DFT results

## MnPbSb₂O₈ (Cmmm)
PBEsol results
remark: without LO-TO splitting
top optical phonon: 619 cm-1